Calculated properties

Task: estimate the DFT (PBE) result for the (10-10) surface of ZrN [P63/mmc] (5.5 Å film).
Answer: workfunction 3.84 eV
As measured, ZrN (Fm-3m) has a work function of 3.9 eV.

Task: estimate the DFT (PBE) result for a (010)-oriented film of palladium nickel silicide (PdNiSi<sub>2</sub>) (thickness ≈ 11 Å, indices referred to the ordered cell, Sn substituted for the outermost Si).
Answer: workfunction 4.39 eV

Task: estimate the DFT (LDA) result for the (11-20) surface of layered lithium cobaltate (slab thickness = 7.1 Å).
Answer: workfunction 4.24 eV
As measured, LiCoO2 (R-3m) has a work function of 4.36 eV (p-type).

Q: What does r2SCAN+rVV10 give for the (100) surface of orthorhombic ruthenium diboride (slab thickness = 7.1 Å)?
A: The workfunction is 4.93 eV.